Simulation summary

inward migration of oxygen at the Ni/Si-terminated (111) surface of NiSi, axes b < a < c, 1.3 O atoms/nm², from its most stable site on the surface to that up to 2.15 Å deep / RPBE + harmonic transition-state theory on rescaled rev-vdW-DF2 geometries and vibrations (remark: not checked against measurements; rough, as the saddle is mainly a motion of other atoms; the saddle leads to a state with a displaced host atom) / log10 k (k in s⁻¹) at 200 °C: -25.5 / log10 k (k in s⁻¹) at 300 °C: -18.8 / log10 k (k in s⁻¹) at 400 °C: -14.1
atomic O adsorbed on α-quartz SiO2(0001) with 9.7 geminal silanols per nm², 0.70/nm² coverage / ωB97M-V//r2SCAN+rVV10 (remark: the same calculation in r2SCAN+rVV10 missed its lab check; at best metastable, as a reacted form is lower in r2SCAN+rVV10; a bond of the surface opens) / binding energy to the surface (negative if bound): -0.94 eV / ΔE_ads relative to ½ O2(g): 1.73 eV
an isolated pair of neutral Sr and Cd atoms, lowest electronic state found / scalar-relativistic r2SCAN / HOMO eigenvalue at an interatomic distance of 3.5 Å: -3.39 eV
organosilicate glass (SiCOH) with two methyl groups to three Si (modelled as Si27C18O45H54), reaction Si-O + H2S → Si-SH + H-O of one molecule with one Si-O bond, at the bond with the lowest transition state found / rev-vdW-DF2 on r2SCAN+rVV10 geometries (remark: barely checked against measurements; the glass is a bond-switching model; probably about 0.2 eV too low, to judge by coupled cluster on molecules) / activation energy E_a from the lowest-energy pre-reaction state at the bond: 1.66 eV
the gas-phase reaction ZnF2 + NH3 → ZnF(NH2) + HF / CCSD(T)//PBE0-D3(BJ) (remark: not checked against measurements) / heat of reaction at 298 K (ΔH, negative if exothermic): 30.9 kJ mol⁻¹
Mo in Im-3m, Ar diffusing interstitially / r2SCAN+rVV10 + harmonic transition-state theory on rescaled r2SCAN geometries and vibrations (remark: not checked against measurements; most of the impurity would be trapped at vacancies, so a measured diffusivity would be lower) / common logarithm of the diffusion constant in m² s⁻¹ at 100 °C: -9.7 / common logarithm of the diffusion constant in m² s⁻¹ at 400 °C: -8.6 / common logarithm of the diffusion constant in m² s⁻¹ at 800 °C: -8.0 / activation energy for diffusion from the Arrhenius slope at 400 °C: 0.19 eV / common logarithm of the diffusion frequency factor D₀ in m²/s at 400 °C: -7.2
Cu in Fm-3m, substrate-free layer, 0.76 nm thick, parallel to the (110) plane, 6 atomic planes, ordered array of 5.5 Cl adatoms per nm² on the upper surface, at 300 K, current flow in the [1-10] direction / PBEsol on rescaled r2SCAN geometries (remark: not checked against measurements) / G_ball/W: 8.00 G₀/nm / G_ballistic/A: 0.820 ×10¹⁵ S/m² / ballistic conductance per area normalized to the bulk value: 0.693 / conductivity relative to bulk at the same constant relaxation time: 0.530 / fraction of the adsorbate-free film's ballistic conductance along the same lattice direction: 0.609
InGaZnO4 in P2/m, Cr diffusing interstitially, with its cations ordered, path: the lowest for long-range travel along one line, charge +3 / r2SCAN (remark: depends on the cell's size; a rival form or path lies close; the supercell may bias an open shell's anisotropy; not checked against measurements) / E_m(ΔV/V_0 = -1.5%, hydrostatic strain): 1.262 eV / E_m(ΔV/V_0 = +1.5%, hydrostatic strain): 1.312 eV / E_m at -2% biaxial (001) in-plane strain: 1.707 eV / E_m at +2% biaxial (001) in-plane strain: 0.924 eV / migration energy at -1% strain under uniaxial stress along [100]: 1.391 eV / migration energy at +1% strain under uniaxial stress along [100]: 1.185 eV
antipolar o-HfO2 (211) film (Pbca, freestanding, 5 cation layers thick), indexed using lattice constants 10.0 × 5.2 × 5.0 Å, uncoated, variable-cell relaxation in plane, as-cut area basis / r2SCAN+rVV10 (remark: not checked against measurements) / average bond length d_avg of surface O coordinated to 2 metal atoms: 1.98 Å / average Bader charge of surface O_2c: -1.25 e / average bond length d_avg of surface O coordinated to 3 metal atoms: 2.14 Å / average Bader charge of surface O_3c: -1.33 e / average bond length d_avg of surface O coordinated to 4 metal atoms: 2.16 Å / average Bader charge of surface O_4c: -1.34 e
Ti5Si3 in P63/mcm, vacancy-assisted Pt migration, Ti-site species + V_Ti pair, chemical-potential range cut off by elemental precipitation or spontaneous vacancies, stability against other compounds not imposed / PBEsol on r2SCAN geometries (remark: the same calculation in r2SCAN missed its lab check; a lower electronic state may exist; diffusion in real samples may be far faster) / activation energy of diffusion with equilibrium vacancies, Ti-rich: 5.30 eV / activation energy of diffusion with equilibrium vacancies, Si-rich: 3.95 eV
clean TiN(100) slab, O atom (in C5H2F5O2; bonded to C, and to Ti of the surface; accepting an H bond from O) of reacted hexafluoroacetylacetone (enol) (split into C5H2F5O2 (on Ti) and F (on Ti)), adsorption density 0.86 nm⁻² / PBEsol ΔSCF on r2SCAN+rVV10 geometries (remark: its lab check passed, but had no case like this; other products may be lower) / O 1s core-level binding energy (CLBE, Fermi-level reference, aligned to one measured peak): 532.02 eV
amorphous In-Ga-Zn oxide (In:Ga:Zn = 1:3:6), Zn atom (neighbours O at 1.92, 2.00 and 2.02 Å; H at 1.61 Å; nearest metal Zn at 2.88 Å; 1.61 Å from the defect) at interstitial H (charge -1; as H on metal; nearest metals Zn at 1.6 Å, Zn at 1.6 Å, In at 2.7 Å, Zn at 3.1 Å and Zn at 3.2 Å) / r2SCAN (remark: not checked against measurements; a learned potential made the glass; usually not the lowest form at this charge; includes a lasting rearrangement of the glass; without the cell's charged background, about 0.2 eV higher per unit of positive charge; with the core hole its sign may differ) / initial-state Zn 1s core-level binding energy shift relative to the Zn average in the defect-free film: 0.49 eV / initial-state Zn 1s core-level shift (CLS) from the same atom's binding energy in the pristine structure: 0.31 eV
zinc-blende SiGe in F-43m, C_i, an ordered alloy, charge +1, spin 1/2, about C2v symmetry, nucleus: Si with 1 C at 1.84 Å and 3 Ge at 2.38 to 2.52 Å, 1.84 Å from the atom with the most spin, mean of 2 alike / PBEsol on HSE06 geometries (remark: sensitive to the k-mesh; rough, as it's sensitive to the k-mesh; the isotropic part lacks core polarization) / ²⁹Si a_iso: 8.52 MHz / anisotropic ²⁹Si hyperfine constant b (A∥ = a + 2b): 0.40 MHz
rock-salt TiC, H diffusing interstitially, path: the lowest for long-range travel / PBEsol (remark: a doubtful electronic state; not checked against measurements) / lowest eigenvalue of the saddle-point elastic dipole tensor relative to the orientation-averaged ground state (positive for lattice expansion): -2.7 eV / intermediate principal value of the saddle-point elastic dipole tensor relative to the orientation-averaged ground state (positive = expansive): -1.2 eV / largest principal value of the saddle-point elastic dipole tensor relative to the orientationally averaged ground-state dipole tensor (positive for lattice expansion): -1.2 eV
gas-phase electron-impact dissociative ionization SnCl2 + e⁻ → Cl⁺ + SnCl + 2e⁻ / CCSD(T)//ωB97X-D3(BJ) (remark: not checked against measurements) / 0 K thermochemical limit for the reaction: 16.80 eV
NiAl in Pm-3m, vacancy-assisted Ag migration, Al-site species + V_Al pair, chemical-potential range cut off by elemental precipitation or spontaneous vacancies, stability against other compounds not imposed / PBEsol on r2SCAN geometries (remark: the same calculation in r2SCAN missed its lab check; diffusion in real samples may be far faster) / activation energy of diffusion with equilibrium vacancies, Ni-rich: 3.01 eV / activation energy of diffusion with equilibrium vacancies, Al-rich: 4.13 eV